Task: estimate the r2SCAN result for epsilon-SnCu3 (No. 59).
Answer: phonon-limited resistivity at 300 K along the most conductive direction (r2SCAN) 5.47 uOhm cm, resistivity anisotropy ρ_max/ρ_min (r2SCAN) 1.28, Ziman resistivity ρ_e-ph at T = 77 K (r²SCAN) 1.16 uOhm cm, phonon-limited (1/ρ)(dρ/dT) at T = 300 K from r2SCAN 0.350 % per K, Drude relaxation time at 300 K (r2SCAN) 14.1 fs and unscreened plasma frequency ω_p from the r²SCAN functional 7.49 eV

Task: estimate the r2SCAN result for monoclinic Sc6S5 (No. 12).
Answer: mass density 3.48 g/cc, formation energy with respect to competing phases 4 meV/atom, crystal binding energy relative to isolated atoms 5.47 eV atom⁻¹ and total density of states (TDOS) at E_F 0.44 per eV per atom

Q: What does HSE06 give for rhombohedral Pr3Ba2As4Br (No. 166) (remark: 4f levels left out)?
A: The calculated bandgap is 0.19 eV.

Task: estimate the HSE06 result for trigonal AlAu2CoO4 (No. 164).
Answer: calculated bandgap 1.66 eV

Task: estimate the r2SCAN+U result for hexagonal WO3 (tungstia) (No. 168) (temperature: 300).
Answer: κ_L along c at 300 K (r2SCAN+U, phonon BTE) 9.41 W/m-K

Task: estimate the r2SCAN+rVV10 result for K2HgCdSb2 (P-6m2).
Answer: magnetic moment 0.00 μB per atom

Q: What does r2SCAN give for the (131) surface of Y3InTe6 (Cmc21)?
A: The specific surface energy is 0.41 J m-2.

Task: estimate the r2SCAN+rVV10 result for trigonal CdBi6Te4 (No. 156).
Answer: formation energy from the elements -0.19 eV atom⁻¹